formula & symmetry & case & functional & remark & result \\
\hline
wurtzite ZnO & P63mc & Si on Zn's site next to a vacancy of Zn, charge +2, spin 1, about Cs symmetry, nucleus: Si with 4 O at 1.62 to 1.68 Å, part of the defect, 4.85 Å from the atom with the most spin & r2SCAN on HSE06 geometries & the isotropic part lacks core polarization & isotropic part of the ²⁹Si hyperfine tensor 0.17 MHz; ²⁹Si anisotropic hyperfine parameter b (with A∥ = a + 2b) -0.08 MHz \\
free-standing (110) film of 16 cation layers cut from zinc blende (F-43m) AlN & - & Miller indices referred to a 4.4 × 4.4 × 4.4 Å cell, clean surface & r2SCAN+rVV10 & not checked against measurements & ECoN in cation layer 1 from the surface (mean of both sides) 3.0; ECoN in cation layer 2 from the surface (mean of both sides) 4.0; ECoN in cation layer 3 from the surface (mean of both sides) 4.0; ECoN in cation layer 4 from the surface (mean of both sides) 4.0; ECoN in cation layer 5 from the surface (mean of both sides) 4.0; ECoN in cation layer 6 from the surface (mean of both sides) 4.0 \\